DFT results

Compound; Symmetry; Functional; Imaginary part of the interband dielectric function at 0.5 eV; Imaginary part of the interband dielectric function at 0.75 eV; Imaginary part of the interband dielectric function at 1 eV; Imaginary part of the interband dielectric function at 1.25 eV; Imaginary part of the interband dielectric function at 1.5 eV; Imaginary part of the interband dielectric function at 2 eV
Mg2Pd5As; Pbam, No. 55; r²SCAN; 54; 56; 41; 31; 30; 21
Mg5AuIn4; P4/mmm; r²SCAN; 30; 25; 41; 48; 21; 14